Calculated properties

DFT (r2SCAN) predicts that F on N's site in a stack of amorphous HfO2 between TiN(001) electrodes (in the electrode's outer plane at interface 1, at a site bonded to 5 Ti, 8.6×10¹³ per cm²) (remark: one site in one model; not checked against measurements) has a ΔE_f at the gate-electrode Fermi level, F2 and N2 molecules as references of -1.89 eV. LAK predicts that interstitial H in a stack of amorphous Al2O3 between TiN(001) electrodes with 5.2 extra O per nm² (4.4 Å from the electrode's outer plane at interface 1, in the amorphous Al2O3, 8.6×10¹³ per cm²) (remark: one site in one model; includes another atom's leaving its site; only one void was searched; not checked against measurements) has a formation energy with the electron reservoir at the electrode Fermi level and H2 molecules as the atomic reservoir of -0.54 eV. hybrid DFT (HSE06) gives interstitial oxygen in a stack of amorphous HfO2 sandwiched between Ru(0001) electrodes (3.0 Å from the electrode's outer plane at interface 1, 10.5×10¹³ per cm²) (remark: one site in one model; includes another atom's leaving its site; run without spin; only one void was searched; not checked against measurements) a formation energy with the electron reservoir at the electrode Fermi level and O2 molecules as the atomic reservoir of -1.71 eV.